Computed values

Within PBEsol, NiRu<sub>3</sub> [#187] (+3% biaxial strain in the (0001) plane) is found to have an atomic volume of 13.2 A^3/atom.

TiHfMgSrO<sub>6</sub> [#47] was studied in PBE, where its heat of formation equals -2.85 eV atom⁻¹.

Within PBEsol, Ga5AlSb6 [P3m1] (+0.75% biaxial strain in the (11-20) plane) is found to have an E<sub>strained</sub> − E<sub>unstrained</sub> of 1.024 meV/atom and a mean in-plane stress (negative in compression) of 0.764 GPa.

Within r²SCAN, Pb2SnSeTe2 [Cm] (-0.75% biaxial strain in the (100) plane) is found to have an a-axis lattice constant of 23.54 Å, a cell length b of 4.460 Å, a length of lattice vector c of 7.828 Å, a density ρ of 7.420 g cm⁻³, a mean nearest-neighbor separation of 3.042 Å and a minimum first-shell distance around Se of 2.949 Å.